{"compound": "AlAs3In4Sb2", "space_group": "C2, #5", "method": "PBE+SOC", "remark": "doubtful: it includes the strain energy of another functional's geometry", "enthalpy of mixing ΔH_mix from the I-4 end members In4AlSb5 and In4AlAs5 [meV per atom]": 13.30}